{"formula": "monoclinic hafnium oxide", "case": "complex formed by Ti replacing Hf and an O self-interstitial, charge +1, spin 1/2, about C1 symmetry, nucleus: O with 3 Hf at 2.06 to 2.12 Å and 1 O at 2.22 Å, 2.22 Å from the atom with the most spin", "xc": "HSE06", "isotropic ¹⁷O hyperfine coupling a [MHz]": -28.5, "axial ¹⁷O hyperfine coupling b (A∥ = a + 2b) [MHz]": -27.2, "quadrupole coupling eQVzz/h of ¹⁷O [MHz]": -1.53, "field-gradient asymmetry η": 0.56, "net spin on the atom (in its Voronoi cell) [electrons]": 0.158, "net s spin on the atom (in its PAW sphere) [electrons]": 0.005}
{"formula": "tetragonal rutile tin dioxide", "case": "complex formed by In replacing Sn and In replacing Sn, charge +1, spin 3/2, about C1 symmetry, nucleus: O with 2 Sn at 2.16 to 2.17 Å and 1 In at 2.29 Å, 2.93 Å from the atom with the most spin", "xc": "DD-PBE0 on HSE06 geometries", "remark": "a lower, rearranged state exists; a state with opposed spins is lower; the ground state is unsure", "isotropic ¹⁷O hyperfine coupling a [MHz]": -16.9, "axial ¹⁷O hyperfine coupling b (A∥ = a + 2b) [MHz]": -43.9, "quadrupole coupling eQVzz/h of ¹⁷O [MHz]": -13.6, "net spin on the atom (in its Voronoi cell) [electrons]": 0.900}
{"formula": "bixbyite yttrium oxide", "case": "complex formed by F replacing O and F replacing O, charge +1, spin 1/2, about C1 symmetry, nucleus: O with 4 Y at 2.19 to 2.33 Å, 2.19 Å from the atom with the most spin", "xc": "DD-PBE0 on HSE06 geometries", "remark": "this charge is never the stable one", "isotropic ¹⁷O hyperfine coupling a [MHz]": -14.2, "axial ¹⁷O hyperfine coupling b (A∥ = a + 2b) [MHz]": -2.29, "quadrupole coupling eQVzz/h of ¹⁷O [MHz]": -0.86, "net spin on the atom (in its Voronoi cell) [electrons]": 0.049}
{"formula": "quartz (silica)", "sg": "#154", "case": "Hg replacing Si, charge -1, spin 1/2, about C2 symmetry, nucleus: O with 1 Si at 1.59 Å and 1 Hg at 1.98 Å, 1.98 Å from the atom with the most spin, mean of 2 alike", "xc": "r2SCAN on HSE06 geometries", "remark": "in a test radical the isotropic part was over 25% off the all-electron value", "isotropic ¹⁷O hyperfine coupling a [MHz]": -17.9, "axial ¹⁷O hyperfine coupling b (A∥ = a + 2b) [MHz]": -21.4}
{"formula": "corundum (alumina)", "case": "complex formed by Ga replacing Al and La replacing Al, charge +2, spin 1, about C1 symmetry, nucleus: O with 3 Al at 1.86 to 1.95 Å, 1 O at 2.11 Å and 1 La at 2.23 Å, 5.31 Å from the atom with the most spin", "xc": "HSE06", "isotropic ¹⁷O hyperfine coupling a [MHz]": -35.6, "axial ¹⁷O hyperfine coupling b (A∥ = a + 2b) [MHz]": -28.5, "quadrupole coupling eQVzz/h of ¹⁷O [MHz]": -4.91, "field-gradient asymmetry η": 0.35, "net spin on the atom (in its Voronoi cell) [electrons]": 0.332, "net s spin on the atom (in its PAW sphere) [electrons]": 0.011}
{"formula": "monoclinic ZrO2", "sg": "P21/c", "case": "Cr on Zr's site, charge -2, spin 2, about C1 symmetry, nucleus: O with 1 Cr at 2.12 Å and 3 Zr at 2.14 to 2.25 Å, 2.12 Å from the atom with the most spin", "xc": "HSE06", "isotropic ¹⁷O hyperfine coupling a [MHz]": 1.09, "axial ¹⁷O hyperfine coupling b (A∥ = a + 2b) [MHz]": -0.60, "quadrupole coupling eQVzz/h of ¹⁷O [MHz]": -1.06, "field-gradient asymmetry η": 0.76, "net spin on the atom (in its Voronoi cell) [electrons]": 0.023, "net s spin on the atom (in its PAW sphere) [electrons]": -0.001}
{"formula": "argutite (germanium dioxide)", "case": "complex formed by As replacing Ge and As replacing Ge, charge +1, spin 1/2, about C2v symmetry, nucleus: O with 1 As at 1.88 Å and 2 Ge at 1.88 to 1.93 Å, 1.88 Å from the atom with the most spin, mean of 2 alike", "xc": "HSE06", "remark": "this charge is never the stable one", "isotropic ¹⁷O hyperfine coupling a [MHz]": -86.3, "axial ¹⁷O hyperfine coupling b (A∥ = a + 2b) [MHz]": -14.1, "quadrupole coupling eQVzz/h of ¹⁷O [MHz]": 8.45, "field-gradient asymmetry η": 0.22, "net spin on the atom (in its Voronoi cell) [electrons]": 0.084, "net s spin on the atom (in its PAW sphere) [electrons]": 0.010}
{"formula": "tetragonal strontium titanate", "case": "Mo replacing Ti, charge +1, spin 1/2, about C1 symmetry, nucleus: O with 1 Mo at 1.94 Å, 1 Ti at 2.02 Å and 2 Sr at 2.72 to 2.76 Å, 1.94 Å from the atom with the most spin", "xc": "PBEsol on HSE06 geometries", "remark": "some of the distortion may be the host's own", "isotropic ¹⁷O hyperfine coupling a [MHz]": 1.63, "axial ¹⁷O hyperfine coupling b (A∥ = a + 2b) [MHz]": -6.39, "quadrupole coupling eQVzz/h of ¹⁷O [MHz]": -1.22, "net spin on the atom (in its Voronoi cell) [electrons]": 0.049}
{"formula": "anatase TiO2", "sg": "I41/amd", "case": "vanadium (V, which isn't a vacancy) on Ti's site, charge +2, spin 1/2, about C1 symmetry, nucleus: O with 1 V at 1.91 Å and 2 Ti at 1.99 to 2.01 Å, 2.64 Å from the atom with the most spin", "xc": "PBEsol on HSE06 geometries", "remark": "a lower, rearranged state exists", "isotropic ¹⁷O hyperfine coupling a [MHz]": -6.96, "axial ¹⁷O hyperfine coupling b (A∥ = a + 2b) [MHz]": -10.9, "quadrupole coupling eQVzz/h of ¹⁷O [MHz]": -1.93, "net spin on the atom (in its Voronoi cell) [electrons]": 0.070}
{"formula": "HZO", "sg": "#7", "case": "complex formed by Al replacing Hf and C replacing O, polar orthorhombic phase, Hf and Zr in alternate (001) planes, charge 0, spin 1/2, on the O site with 2 Hf and 1 Zr at a mean 2.11 Å, about C1 symmetry, nucleus: O with 2 Zr at 2.03 to 2.15 Å and 1 Hf at 2.07 Å, 2.74 Å from the atom with the most spin", "xc": "DD-PBE0 on HSE06 geometries", "isotropic ¹⁷O hyperfine coupling a [MHz]": -10.5, "axial ¹⁷O hyperfine coupling b (A∥ = a + 2b) [MHz]": -4.52, "quadrupole coupling eQVzz/h of ¹⁷O [MHz]": 1.41, "net spin on the atom (in its Voronoi cell) [electrons]": 0.030}
{"formula": "hexagonal lanthanum oxide", "case": "Zn replacing La, charge +1, spin 1, about Cs symmetry, nucleus: O with 5 La at 2.70 to 2.78 Å and 4 O at 2.95 to 3.11 Å, with the most spin, mean of 2 alike", "xc": "r2SCAN on HSE06 geometries", "remark": "a lower, rearranged state exists; in a test radical the isotropic part was over 25% off the all-electron value", "isotropic ¹⁷O hyperfine coupling a [MHz]": -42.9, "axial ¹⁷O hyperfine coupling b (A∥ = a + 2b) [MHz]": -56.8}
{"formula": "wurtzite zinc oxide", "case": "complex formed by Cu replacing Zn and S replacing O, charge +2, spin 1/2, about C1 symmetry, nucleus: O with 1 S at 1.65 Å and 2 Zn at 2.06 to 2.07 Å, 2.7 Å from the atom with the most spin", "xc": "HSE06", "isotropic ¹⁷O hyperfine coupling a [MHz]": 0.74, "axial ¹⁷O hyperfine coupling b (A∥ = a + 2b) [MHz]": -4.01, "quadrupole coupling eQVzz/h of ¹⁷O [MHz]": -12.1, "field-gradient asymmetry η": 0.23, "net spin on the atom (in its Voronoi cell) [electrons]": 0.015, "net p spin on the atom (in its PAW sphere) [electrons]": 0.010}
{"formula": "β-gallium oxide", "case": "complex formed by Fe replacing Ga and a H interstitial, charge 0, spin 2, on the Ga site with 6 O at a mean 2.00 Å, about C1 symmetry, nucleus: O with 2 Ga at 1.80 to 1.89 Å and 1 Fe at 2.06 Å, 2.06 Å from the atom with the most spin", "xc": "PBEsol on HSE06 geometries", "isotropic ¹⁷O hyperfine coupling a [MHz]": -12.0, "axial ¹⁷O hyperfine coupling b (A∥ = a + 2b) [MHz]": -2.00, "quadrupole coupling eQVzz/h of ¹⁷O [MHz]": -4.06, "net spin on the atom (in its Voronoi cell) [electrons]": 0.076}